First-principles data

compound  case  functional  remark  stable charge across the gap of GaN [e]
Ga dangling bond with N_3 back-bonding and an added H, near the Si3N4/GaN interface on the polar faces  0.6 Å inside GaN from interface 1, Si3N4/GaN on the (0001) Ga face  HSE06  one site in one model; shallow levels aren't counted; a lower structure may be missing; a form with H as a separate proton is probably lower  0.00